Computed values

We ran PBE on L12 ScPt<sub>3</sub> (Pm-3m) and found that its D<sub>calc</sub> is 16.29 g/cm³, its decomposition energy ΔE<sub>d</sub> (compound minus competing phases) is -328 meV/atom, its E<sub>coh</sub> is 6.23 eV per atom and its density of states at the Fermi energy is 0.79 per eV per atom. When ThCoSi<sub>3</sub> (I4mm) is calculated with r²SCAN+rVV10, the D<sub>calc</sub> is 7.69 g/cm³, the decomposition energy ΔE<sub>d</sub> (compound minus competing phases) is -23 meV/atom, the E<sub>coh</sub> is 5.83 eV per atom and the density of states at the Fermi energy is 0.31 per eV per atom. When Be<sub>5</sub>CN<sub>2</sub> (I-4m2) is calculated with r²SCAN, the D<sub>calc</sub> is 2.59 g/cm³, the decomposition energy ΔE<sub>d</sub> (compound minus competing phases) is 110 meV/atom and the E<sub>coh</sub> is 5.28 eV per atom. We ran r²SCAN+rVV10 on Na<sub>2</sub>DyCl<sub>5</sub> (P2<sub>1</sub>/c) and found that its D<sub>calc</sub> is 2.99 g/cm³. When AcAlO<sub>3</sub> (Pm-3m) is calculated with r²SCAN, the D<sub>calc</sub> is 8.71 g/cm³, the decomposition energy ΔE<sub>d</sub> (compound minus competing phases) is -111 meV/atom and the E<sub>coh</sub> is 6.72 eV per atom. When CaGa (Cmcm) is calculated with r²SCAN+rVV10, the D<sub>calc</sub> is 3.59 g/cm³, the decomposition energy ΔE<sub>d</sub> (compound minus competing phases) is -5 meV/atom, the E<sub>coh</sub> is 3.16 eV per atom and the density of states at the Fermi energy is 0.43 per eV per atom. When LaFeSi (P4/nmm) (spin-restricted) is calculated with PBE, the D<sub>calc</sub> is 6.12 g/cm³, the E<sub>coh</sub> is 5.15 eV per atom and the density of states at the Fermi energy is 0.95 per eV per atom. When Ra<sub>2</sub>Ir (Fm-3m) is calculated with r²SCAN+rVV10, the D<sub>calc</sub> is 9.67 g/cm³, the decomposition energy ΔE<sub>d</sub> (compound minus competing phases) is 116 meV/atom, the E<sub>coh</sub> is 3.65 eV per atom and the density of states at the Fermi energy is 0.72 per eV per atom.